Simulation summary

r²SCAN+rVV10 predicts that Mg2PoTe (space group Pna21) has a mass density of 4.59 g/cc, a decomposition energy (negative if stable) of 1 meV per atom and a crystal binding energy relative to isolated atoms of 3.02 eV atom⁻¹.
r²SCAN+rVV10 predicts that PrPt2B2C (space group I4/mmm) has a mass density of 11.78 g/cc, a decomposition energy (negative if stable) of 5 meV per atom and a DOS at EF of 0.35 per eV per atom.
r²SCAN predicts that Au2 Ca1 Si2 (space group I4/mmm) has a mass density of 8.63 g/cc, a crystal binding energy relative to isolated atoms of 4.16 eV atom⁻¹ and a DOS at EF of 0.26 per eV per atom.
r²SCAN+rVV10 gives Cd1 Mn2 S4 (space group I41/amd) a mass density of 4.18 g/cc and a crystal binding energy relative to isolated atoms of 3.80 eV atom⁻¹.
GGA-PBE predicts that La2Al2SeS5 (space group Pmc21) has a mass density of 4.42 g/cc, a decomposition energy (negative if stable) of 64 meV per atom and a crystal binding energy relative to isolated atoms of 4.90 eV atom⁻¹.
r²SCAN+U gives F6 Fe1 Mn1 (space group C2) a mass density of 3.70 g/cc.
GGA-PBE predicts that Al1 Li7 (space group Pm-3) has a mass density of 0.86 g/cc, a crystal binding energy relative to isolated atoms of 1.86 eV atom⁻¹ and a DOS at EF of 0.36 per eV per atom.
r²SCAN predicts that Mn2 O3 (space group C2/c) has a mass density of 5.14 g/cc, a decomposition energy (negative if stable) of 27 meV per atom and a crystal binding energy relative to isolated atoms of 5.04 eV atom⁻¹. When Mn2 O3 (cubic, Ia-3) is measured, the density is 4.81 g/cm³ (specific gravity). When Mn2 O3 (phase not stated) is measured, the cohesive energy is 4.71 eV per atom (heats of formation).